compound; space group; case; functional; result; observed
hexagonal WSi2; P6222; +0.8% biaxial strain in the (0001) plane; GGA-PBE; "a 4.652 Å; unit-cell edge length c 6.609 Å; theoretical density 9.652 g/cm³; ⟨dNN⟩ 2.574 Å; shortest W–neighbor distance in the first coordination shell 2.587 Å; longest W bond length in the first coordination shell 2.711 Å"; "unstrained WSi2 (CrSi2 type (C40), P6222): density = 10.12 g/cm³ (X-ray density); unstrained WSi2 (hexagonal C40, P6222): a = 4.61, c = 6.415 Å"
cubic ordered Sc0.75Al0.25N; Pm-3m; -; SevenNet-l3i5 (machine-learned potential); "G_Hill 134.9 GPa; polycrystalline Young's modulus (Hill) 331.6 GPa; elastic modulus C11 354.1 GPa; elastic modulus C12 128.8 GPa; elastic modulus C44 152.2 GPa"; -
tetragonal MoNi; P4/mmm; -; MACE-MPA-0 (machine-learned potential); "elastic modulus C44 125.7 GPa; Poisson's ratio (Voigt–Reuss–Hill average) 0.351; vL (polycrystal) 5.952 km/s; vt (polycrystal) 2.851 km/s; elastic-constant Debye temperature TD 403.8 K"; -
Mg5Hg; P2/m; -; GGA-PBE; average DOS within approximately ±0.4 eV of the Fermi level 0.344 states/eV per atom; -